Calculated properties

According to HSE03, normal spinel Mg2SnO4 in Fd-3m (at 10 GPa) has a calculated band gap of 3.74 eV.
According to LDA, Cs$_{2}$PbSnI$_{6}$ in #26 (+1.5% biaxial strain in the (001) plane) (remark: doubtful) has a hole mass (harmonic mean over directions) of 1.194 m_e.